Experimentally, V2O5 (Pmmn) has a density of 3.357 g/cm³. PBEsol predicts that α-vanadia has a calculated density of 3.40 g/cm³.

r2SCAN predicts that CdNiO4V (No. 74) has a calculated density of 5.93 g/cm³, an energy relative to competing phases of 59 meV per atom and a crystal binding energy relative to isolated atoms of 4.92 eV/atom.